HSE06 predicts that an interstitial Ag atom in non-crystalline O63.64Zr18.18Al18.18 (mean over sites) (remark: this method missed its lab check; a learned potential made the glass) has a vertical defect level above Ev, charge state 0 to -1 of 4.88 eV, a vertical charge transition level below the CBM, charge 0 to -1 of 0.45 eV, a vertical defect level above Ev, charge state -1 to 0 of 2.52 eV and a vertical charge transition level below the CBM, charge -1 to 0 of 2.81 eV.
r2SCAN predicts that the Mössbauer signal from 193Ir nuclei in Au4 Ir3 La8 Pt1 (#166) has a quadrupole splitting ΔEQ of Ir of -0.86 mm/s, an electric field gradient Vzz at Ir of -5.61 ×10²¹ V/m² and a η of the EFG at Ir of 0.01.
HSE06 + SOC predicts that electrons in the conduction band of Ba1 O13 S4 (#15) has a thermoelectric power at room temperature and a carrier density of 1e+21 cm⁻³ of -18 uV/K.
r2SCAN with HSE06 band edges predicts that interstitial O in LiNbO3-type MgTiO3 (R3c) (in the growth that favours it most) (remark: further charges may be stable) has a defect formation energy at the valence band maximum (q = +3) of -0.15 eV and a defect formation energy at the valence band maximum (q = +2) of 0.89 eV.